DFT results

formula & space group & system & method & remark & result \\
\hline
orthorhombic beryllium zinc sulfide (BeZn₂S₃) & Imm2, orthorhombic & - & r²SCAN & - & unit cell dimension a 3.675 Å; b-axis lattice constant 11.04 Å; unit-cell parameter c 5.240 Å \\
trigonal CsVS₂O₈ & P3̄, trigonal & - & r²SCAN & - & unit cell dimension a 4.898 Å; unit-cell parameter c 8.831 Å \\
zinc-blende ZnS & - & nickel dopant on a zinc site, 1 in 16 & r²SCAN & - & unit cell dimension a 5.377 Å; mean distance between the dopant and its 4 nearest neighbours 2.271 Å; change in cell volume per atom -0.665 % \\
orthorhombic Ti₃Ru₂NiGa₂Al & Amm2, orthorhombic & - & r²SCAN & - & unit cell dimension a 3.065 Å; b-axis lattice constant 12.14 Å; unit-cell parameter c 7.032 Å; crystallographic density D_x 7.245 g/cm³; mean nearest-neighbour distance 2.526 Å; average distance from Ti to its 13 nearest neighbors 2.824 Å \\
beta-MoSi2 & P6222 & Ni substituting for Si, 1 in 18 & r²SCAN & - & unit cell dimension a 4.622 Å; unit-cell parameter c 6.475 Å; mean distance between the dopant and its 10 nearest neighbours 2.564 Å; change in cell volume per atom 0.008 % \\
hexagonal gallium monotelluride & P6₃/mmc, hexagonal & indium dopant on a tellurium site, 1 in 16 & r2SCAN+D3(BJ) & - & unit cell dimension a 4.091 Å; unit-cell parameter c 16.78 Å; mean distance between the dopant and its 3 nearest neighbours 2.595 Å; change in cell volume per atom -0.243 % \\
monoclinic AgAlSe₂O₈ & C2/m, monoclinic & - & HSE06 & - & unit cell dimension a 8.236 Å; b-axis lattice constant 5.300 Å; unit-cell parameter c 7.609 Å; crystallographic density D_x 4.210 g/cm³; mean nearest-neighbour distance 1.709 Å; β (conventional cell) 88.28 degrees \\
orthorhombic zirconium tin selenide (ZrSnSe₄) & Cmc2₁, orthorhombic & bismuth dopant on a zirconium site, 1 in 6 & r2SCAN+D3(BJ) & - & unit cell dimension a 3.880 Å; b-axis lattice constant 15.22 Å; unit-cell parameter c 10.92 Å; mean distance between the dopant and its 8 nearest neighbours 3.032 Å; change in cell volume per atom 1.379 % \\
orthorhombic intermetallic Ni₈AgCu₄Sn₃ & Pmmm, orthorhombic & manganese dopant on a nickel site (next to 2 Ag, 4 Cu, 4 Ni and 2 Sn), 1 in 16 & r²SCAN & - & unit cell dimension a 3.844 Å; b-axis lattice constant 6.992 Å; unit-cell parameter c 7.689 Å; mean distance between the dopant and its 12 nearest neighbours 2.662 Å; change in cell volume per atom 1.246 % \\
monoclinic calcium manganese fluoride (CaMnF₅) & C2/c, monoclinic & - & r²SCAN & not the ground state & unit cell dimension a 8.991 Å; b-axis lattice constant 6.403 Å; unit-cell parameter c 7.833 Å \\
tetragonal intermetallic Pt₂CuAl & P4/mmm, tetragonal & silver dopant on a copper site, 1 in 8 & r²SCAN & - & unit cell dimension a 3.980 Å; unit-cell parameter c 3.519 Å; mean distance between the dopant and its 12 nearest neighbours 2.758 Å; change in cell volume per atom 1.340 % \\
Ga4AlBN4Sb2 & Cm & - & r²SCAN & - & unit cell dimension a 6.120 Å; b-axis lattice constant 10.07 Å; unit-cell parameter c 6.095 Å; crystallographic density D_x 5.836 g/cm³; mean nearest-neighbour distance 1.929 Å; β (conventional cell) 111.0 degrees \\